DFT results

crystal & space group & system & functional & remark & result \\
\hline
CaAuAlO4 & P212121 & - & r2SCAN & - & net magnetization 0.00 μB per atom \\
Ag$_{4}$N$_{2}$O$_{7}$ & P$\bar{4}$n2 & - & DD-r2SCANH with spin-orbit coupling & - & computed bandgap energy 3.35 eV \\
PON (phosphorus oxynitride) & C2 & - & DD-r2SCANH & - & bandgap difference (lowest direct − fundamental, DD-r2SCANH) 0.27 eV \\
ScNbFe$_{3}$Co intermetallic & R3m & - & revTPSS & - & density 7.84 g/cm3; density of states at the Fermi level 0.76 per eV per atom \\
TiNi6Si & P4/mmm & - & r2SCAN & - & volume per atom 10.9 A^3/atom \\
spinel cadmium indium sulfide & - & - & r2SCAN & - & ΔE$_{f}$ -0.81 eV atom⁻¹ \\
CaBi2ZrS6 & P-3m1 & - & r2SCAN & - & computed bandgap energy 1.44 eV \\
half-Heusler IrSbTi & - & - & r2SCAN & - & density 10.39 g/cm3; decomposition energy ΔE$_{d}$ (compound minus competing phases) -228 meV atom⁻¹; cohesive energy 5.70 eV atom⁻¹ \\
Sc3ZrCo3Pd4Sn4 & R3m & - & r2SCAN & the magnetic order is undecided & largest atom-resolved magnetic moment 1.57 μ_B; μ$_{0M}$ 0.06 T; magnitude of the spin polarisation P at the Fermi energy 13 %; energy advantage of parallel spin alignment over the best alternative arrangement -10.2 meV per magnetic atom \\
yttrium iron silicide (YFeSi$_{2}$) & Cmcm & - & PBEsol & - & density 5.23 g/cm3; decomposition energy ΔE$_{d}$ (compound minus competing phases) 62 meV atom⁻¹; density of states at the Fermi level 0.66 per eV per atom \\
Li4Mn(O2)3 & R3c & - & PBE0 & - & largest atom-resolved magnetic moment 4.18 μ_B; μ$_{0M}$ 0.00 T; energy advantage of parallel spin alignment over the best alternative arrangement -20 meV per magnetic atom \\
manganese iridium oxide (MnIr$_{2}$O$_{5}$) & Cc & - & r2SCAN+U & - & ΔE$_{f}$ -1.17 eV atom⁻¹ \\
BiMnF6 & P42/m & - & r2SCAN+U+rVV10 & - & largest atom-resolved magnetic moment 3.32 μ_B; μ$_{0M}$ 0.00 T; energy advantage of parallel spin alignment over the best alternative arrangement -3 meV per magnetic atom \\
Ti$_{3}$Nb$_{2}$Mn$_{6}$Al intermetallic & P$\bar{3}$m1 & double counting: fixed, bands: r2scan, kelvin: 600 & r2SCAN+DMFT at 600 K with a fixed double counting, paramagnetic & - & DMFT bandgap E$_{g}$ in the PM phase 0.0 eV; largest long-lived local moment of the paramagnet along a single axis from dynamical mean-field theory 0.63 μ_B; maximum DMFT instantaneous local moment √⟨m_z²⟩ 2.13 μ_B \\
B$_{2}$C$_{2}$Mg & Cmce & - & diffusion Monte Carlo on cohesion (with LDA's fixed nodes, against r2SCAN) & - & change in cohesive energy on going from DFT to diffusion QMC -0.12 eV atom⁻¹ \\
SrSn2Sb2As2 & R-3m & - & r2SCAN & - & volume per atom 29.0 A^3/atom \\